Compound, Symmetry, System, Theory, "Adsorption energy of H2O by a learned potential, on a structure that it relaxed and DFT didn't [eV]"
W2CsO6F, C2, (001) surface plane, "learned potential, on a structure that it relaxed and DFT didn't", -0.66